{"formula": "a-GaZnO (Ga:Zn = 2:1)", "case": "Ga atom (bonded to 4 O; 2.50 Å from the defect) at an O vacancy (charge +2; the missing O was bonded to 3 Ga; nearest metals Ga at 2.0 Å, Ga at 2.5 Å, Ga at 3.1 Å, Ga at 3.5 Å and Ga at 3.5 Å)", "xc": "r2SCAN meta-GGA", "remark": "such values missed their lab check; a learned potential made the glass", "C_Q(⁷¹Ga) [MHz]": 16.9, "quadrupole asymmetry parameter η": 0.76}
{"formula": "a-InGaO (In:Ga = 1:2)", "case": "Ga atom (bonded to 5 O; 3.33 Å from the defect) at an O vacancy (charge +2; the missing O was bonded to 2 In and 1 Ga; nearest metals In at 2.1 Å, Ga at 2.2 Å, In at 2.5 Å, In at 2.9 Å and In at 3.1 Å)", "xc": "LAK on r2SCAN geometries", "remark": "such values missed their lab check; a learned potential made the glass; includes a lasting rearrangement of the glass", "C_Q(⁷¹Ga) [MHz]": 22.5}
{"formula": "amorphous Ga-Zn oxide (Ga:Zn = 5:1)", "case": "Ga atom (with a share of the trapped electrons; neighbours O at 1.85, 1.94, 2.01 and 2.19 Å; nearest metal Ga at 2.49 Å; 1.51 Å from the defect) at an O vacancy (charge 0; the missing O was bonded to 3 Ga; nearest metals Ga at 1.5 Å, Ga at 1.5 Å, Ga at 2.0 Å, Ga at 3.2 Å and Zn at 3.3 Å)", "xc": "HSE06 on r2SCAN geometries", "remark": "such values missed their lab check; a learned potential made the glass", "C_Q(⁷¹Ga) [MHz]": -30.3, "quadrupole asymmetry parameter η": 0.40}
{"formula": "a-InGaO (In:Ga = 1:5)", "case": "Ga atom (bonded to 5 O; 3.16 Å from the defect) at interstitial H (charge -1; as H on metal; nearest metals Ga at 1.9 Å, In at 1.9 Å, Ga at 3.0 Å, Ga at 3.2 Å and Ga at 3.5 Å)", "xc": "LAK on r2SCAN geometries", "remark": "such values missed their lab check; a learned potential made the glass; usually not the lowest form at this charge", "C_Q(⁷¹Ga) [MHz]": 14.8}
{"formula": "amorphous In-Ga-Zn oxide (In:Ga:Zn = 2:3:1)", "case": "Ga atom (bonded to 4 O; 3.55 Å from the defect) at an O vacancy holding one H (charge +1; as H on metal; the missing O was bonded to 2 Ga and 1 Zn; nearest metals Ga at 1.7 Å, Zn at 2.2 Å, Ga at 2.2 Å, Zn at 2.8 Å and Ga at 3.2 Å)", "xc": "HSE06 on r2SCAN geometries", "remark": "such values missed their lab check; a learned potential made the glass; includes a lasting rearrangement of the glass", "C_Q(⁷¹Ga) [MHz]": 19.1}
{"formula": "amorphous oxide with a metal composition of In:Ga:Zn = 3:1:2", "case": "Ga atom (bonded to 4 O; to 5 O without the defect; 1.96 Å from the defect) at an O vacancy (charge +2; the missing O was bonded to 2 In, 1 Ga and 1 Zn; nearest metals In at 1.9 Å, Ga at 2.0 Å, In at 2.6 Å, In at 2.9 Å and Zn at 3.2 Å)", "xc": "HSE06 on r2SCAN geometries", "remark": "such values missed their lab check; a learned potential made the glass; includes a lasting rearrangement of the glass", "C_Q(⁷¹Ga) [MHz]": 20.4}
{"formula": "amorphous oxide with a metal composition of In:Ga:Zn = 1:3:2", "case": "Ga atom (bonded to 4 O; 2.78 Å from the defect) at interstitial H (charge +1; as a hydroxyl; nearest metals Zn at 2.3 Å, In at 2.6 Å, Ga at 2.8 Å, Zn at 2.9 Å and Ga at 2.9 Å)", "xc": "r2SCAN meta-GGA", "remark": "such values missed their lab check; a learned potential made the glass; includes a lasting rearrangement of the glass", "C_Q(⁷¹Ga) [MHz]": 12.6, "quadrupole asymmetry parameter η": 0.56}
{"formula": "amorphous In-Ga-Zn oxide (In:Ga:Zn = 2:1:3)", "case": "Ga atom (bonded to 5 O; to 4 O without the defect; 3.65 Å from the defect) at interstitial H (charge -1; as H on metal; nearest metals Zn at 1.6 Å, Zn at 1.7 Å, Ga at 2.5 Å, Zn at 2.5 Å and Ga at 3.0 Å)", "xc": "r2SCAN meta-GGA", "remark": "such values missed their lab check; a learned potential made the glass; usually not the lowest form at this charge", "C_Q(⁷¹Ga) [MHz]": 8.1, "quadrupole asymmetry parameter η": 0.79}
{"formula": "amorphous oxide with a metal composition of In:Ga:Zn = 1:4:1", "case": "Ga atom (bonded to 4 O; 3.02 Å from the defect) at interstitial H (charge -1; as a hydroxyl; nearest metals Ga at 2.3 Å, Zn at 2.6 Å, Ga at 2.6 Å, In at 2.8 Å and Zn at 2.9 Å)", "xc": "LAK on r2SCAN geometries", "remark": "such values missed their lab check; a learned potential made the glass; metals trap two of the electrons, and in HSE06 such forms are almost never as stable as charge +1; includes a lasting rearrangement of the glass", "C_Q(⁷¹Ga) [MHz]": -14.7}
{"formula": "a-GaZnO (Ga:Zn = 1:1)", "case": "Ga atom (with a share of the trapped electrons; neighbours O at 1.87, 1.88 and 1.98 Å; nearest metal Ga at 2.54 Å; 2.83 Å from the defect) at interstitial H (charge -1; as a hydroxyl; nearest metals Ga at 2.4 Å, Ga at 2.6 Å, Zn at 2.7 Å, Ga at 2.8 Å and Ga at 2.8 Å)", "xc": "LAK on r2SCAN geometries", "remark": "such values missed their lab check; a learned potential made the glass; metals trap two of the electrons", "C_Q(⁷¹Ga) [MHz]": 22.8, "quadrupole asymmetry parameter η": 0.77}
{"formula": "amorphous-phase Ga2O3", "case": "Ga atom (bonded to 5 O; 2.40 Å from the defect) at interstitial H (charge -1; as a hydroxyl; nearest metals Ga at 2.4 Å, Ga at 2.6 Å, Ga at 2.8 Å, Ga at 2.8 Å and Ga at 2.9 Å)", "xc": "r2SCAN meta-GGA", "remark": "such values missed their lab check; a learned potential made the glass; metals trap two of the electrons", "C_Q(⁷¹Ga) [MHz]": 15.3, "quadrupole asymmetry parameter η": 0.39}
{"formula": "amorphous oxide with a metal composition of In:Ga:Zn = 1:2:1", "case": "Ga atom (bonded to 5 O; 2.35 Å from the defect) at interstitial H (charge +1; as a hydroxyl; nearest metals Ga at 2.3 Å, Ga at 2.4 Å, In at 2.8 Å, Ga at 2.9 Å and In at 3.0 Å)", "xc": "HSE06 on r2SCAN geometries", "remark": "such values missed their lab check; a learned potential made the glass; includes a lasting rearrangement of the glass", "C_Q(⁷¹Ga) [MHz]": 24.6}
{"formula": "amorphous In-Ga oxide (In:Ga = 2:1)", "case": "Ga atom (neighbours O at 1.83, 1.90 and 1.92 Å; H at 1.59 Å; nearest metal In at 3.18 Å; 1.59 Å from the defect) at an O vacancy holding two H (charge +2; as one H on metal and a hydroxyl; the missing O was bonded to 1 In and 2 Ga; nearest metals Ga at 2.0 Å, Ga at 2.1 Å, In at 2.4 Å, In at 3.0 Å and Ga at 3.7 Å)", "xc": "HSE06 on r2SCAN geometries", "remark": "such values missed their lab check; a learned potential made the glass; the sign means little, as η is near 1", "C_Q(⁷¹Ga) [MHz]": -21.0, "quadrupole asymmetry parameter η": 0.98}
{"formula": "amorphous oxide with a metal composition of In:Ga:Zn = 2:1:2", "case": "Ga atom (bonded to 4 O; 3.67 Å from the defect) at an O vacancy (charge 0; the missing O was bonded to 1 In, 1 Ga and 1 Zn; nearest metals Ga at 1.7 Å, Zn at 1.8 Å, Zn at 2.6 Å, In at 2.9 Å and Ga at 3.7 Å)", "xc": "LAK on r2SCAN geometries", "remark": "such values missed their lab check; a learned potential made the glass", "C_Q(⁷¹Ga) [MHz]": 17.7}
{"formula": "amorphous oxide with a metal composition of In:Ga:Zn = 1:1:2", "case": "Ga atom (bonded to 4 O; 3.35 Å from the defect) at an O vacancy (charge 0; the missing O was bonded to 2 In and 1 Ga; nearest metals Ga at 1.5 Å, In at 1.7 Å, In at 2.2 Å, Ga at 3.3 Å and Ga at 3.5 Å)", "xc": "HSE06 on r2SCAN geometries", "remark": "such values missed their lab check; a learned potential made the glass", "C_Q(⁷¹Ga) [MHz]": 25.0}
{"formula": "amorphous oxide with a metal composition of In:Ga:Zn = 2:1:1", "case": "Ga atom (bonded to 4 O; 3.58 Å from the defect) at an O vacancy holding one H (charge -1; as H on metal; the missing O was bonded to 1 In, 1 Ga and 1 Zn; nearest metals Ga at 1.5 Å, In at 1.9 Å, Zn at 2.4 Å, Ga at 3.4 Å and Ga at 3.6 Å)", "xc": "LAK on r2SCAN geometries", "remark": "such values missed their lab check; a learned potential made the glass; it may ionize in a larger cell; metals trap two of the electrons, and in HSE06 such forms are almost never as stable as charge +1; the sign means little, as η is near 1", "C_Q(⁷¹Ga) [MHz]": -8.9}
{"formula": "amorphous oxide with a metal composition of In:Ga:Zn = 3:2:1", "case": "Ga atom (with a share of the trapped electrons; neighbours O at 1.89, 1.90 and 1.90 Å; nearest metal Zn at 2.65 Å; 2.68 Å from the defect) at interstitial H (charge -1; as a hydroxyl; nearest metals In at 2.6 Å, In at 2.6 Å, Ga at 2.7 Å, In at 2.7 Å and Ga at 3.0 Å)", "xc": "r2SCAN meta-GGA", "remark": "such values missed their lab check; a learned potential made the glass; it may ionize in a larger cell; metals trap two of the electrons, and in HSE06 such forms are almost never as stable as charge +1", "C_Q(⁷¹Ga) [MHz]": -8.6, "quadrupole asymmetry parameter η": 0.10}
{"formula": "a-InGaO (In:Ga = 1:1)", "case": "Ga atom (bonded to 4 O; 3.76 Å from the defect) at interstitial H (charge -1; as a hydroxyl; nearest metals Ga at 2.3 Å, In at 2.6 Å, In at 2.7 Å, Ga at 2.7 Å and Ga at 2.7 Å)", "xc": "LAK on r2SCAN geometries", "remark": "such values missed their lab check; a learned potential made the glass; metals trap two of the electrons, and in HSE06 such forms are almost never as stable as charge +1; includes a lasting rearrangement of the glass; the sign means little, as η is near 1", "C_Q(⁷¹Ga) [MHz]": 10.7}
{"formula": "amorphous In-Ga oxide (In:Ga = 3:1)", "case": "Ga atom (bonded to 4 O; 3.20 Å from the defect) at an O vacancy holding one H (charge -1; as H on metal; the missing O was bonded to 3 In and 1 Ga; nearest metals Ga at 1.7 Å, In at 1.9 Å, In at 2.4 Å, In at 2.5 Å and In at 3.6 Å)", "xc": "r2SCAN meta-GGA", "remark": "such values missed their lab check; a learned potential made the glass; it may ionize in a larger cell; metals trap two of the electrons, and in HSE06 such forms are almost never as stable as charge +1; the sign means little, as η is near 1", "C_Q(⁷¹Ga) [MHz]": -19.8, "quadrupole asymmetry parameter η": 0.90}
{"formula": "amorphous oxide with a metal composition of In:Ga:Zn = 1:3:6", "case": "Ga atom (with a share of the trapped electrons; neighbours O at 1.85, 1.86 and 1.93 Å; nearest metal Ga at 2.37 Å; 2.02 Å from the defect) at an O vacancy (charge 0; the missing O was bonded to 2 Ga and 1 Zn; nearest metals Ga at 1.0 Å, Ga at 2.0 Å, Zn at 2.4 Å, Zn at 3.1 Å and Zn at 3.6 Å)", "xc": "r2SCAN meta-GGA", "remark": "such values missed their lab check; a learned potential made the glass", "C_Q(⁷¹Ga) [MHz]": -21.5, "quadrupole asymmetry parameter η": 0.87}
{"formula": "a-GaZnO (Ga:Zn = 1:2)", "case": "Ga atom (bonded to 4 O; 3.34 Å from the defect) at an O vacancy (charge +2; the missing O was bonded to 1 Ga and 2 Zn; nearest metals Zn at 2.1 Å, Zn at 2.1 Å, Ga at 2.5 Å, Zn at 2.9 Å and Zn at 3.3 Å)", "xc": "LAK on r2SCAN geometries", "remark": "such values missed their lab check; a learned potential made the glass; includes a lasting rearrangement of the glass", "C_Q(⁷¹Ga) [MHz]": 8.1}